Computed values

[r2SCAN meta-GGA] PdZn11In (space group C2/m): unscreened Drude plasma frequency ħω_p = 6.84 eV, lowest unscreened intraband plasma energy over electric-field directions = 6.58 eV, lowest bulk plasmon energy = 11.94 eV, Q_LSP (−ε′/ε″) at 633 nm = 0.98, α_s (opaque sample) = 19 %, T_vis of a 10 nm film = 13 %
[r2SCAN meta-GGA] NiSc4Si8 (space group Pmm2): DOS at the Fermi level = 0.27 per eV per atom
[r²SCAN+rVV10] ZrBaSe2S (space group P4/mmm): atomic volume = 27.6 Å^3/atom
[r²SCAN+rVV10] In6PdSb2 (space group P-62m): density of states at the Fermi level with spin-orbit coupling = 0.36 per eV per atom